[r2SCAN+rVV10] free-standing (001) slab of monoclinic (P21/c) ZrO2 with 6 cation layers, p(2×1), clean surfaces, 1 Ce on Zr sites per 54 Å², dopants one cation layer below the surface (remark: not checked against measurements): E_sol(Ce) per Ce, fluorite CeO2 absorbed, monoclinic ZrO2 expelled = 0.178 eV per Ce, E_vac offset change vs. undoped film (dopant-side face − far face) = 0.08 eV